formula  case  theory  remark  zero-point correction to the forward barrier (with hydrogen) [eV]  zero-point correction to the forward barrier (with deuterium) [eV]  zero-point correction to the reverse barrier (with hydrogen) [eV]  zero-point correction to the reverse barrier (with deuterium) [eV]  zero-point correction to the reaction energy (with hydrogen) [eV]  zero-point correction to the reaction energy (with deuterium) [eV]
germanium dangling bond back-bonded to three oxygen atoms near the interface of GeO$_{2}$ with Ge(001)  3.7 Å into the amorphous GeO2 from interface 2, total charge 0, reaction: Ge-H + NH3 → Ge-NH2 + H2  r2SCAN  one path at one site in one model; the bonds that change differ from those named; more than one step, with one saddle converged; the products have a lower arrangement; only H's modes are counted, with one too many at the saddle; not checked against measurements  -0.086  -0.061  0.102  0.072  -0.188  -0.133